{"compound": "In2Al3As2Sb3", "space_group": "R3m, no. 160", "system": "(0001) in-plane biaxial strain of -1.5%", "method": "HSE06", "cell volume per atom [Å³/atom]": 28.3}
{"compound": "Ti2AlN", "space_group": "R-3m", "method": "HSE06", "cell volume per atom [Å³/atom]": 13.0}
{"compound": "Cd3Se2Te", "space_group": "I-4m2, no. 119", "method": "PET-OMat-S+D3(BJ) (machine-learned potential)", "cell volume per atom [Å³/atom]": 30.6}
{"compound": "Cr2WNi9", "space_group": "P-3m1, no. 164", "method": "r2SCAN", "cell volume per atom [Å³/atom]": 11.3}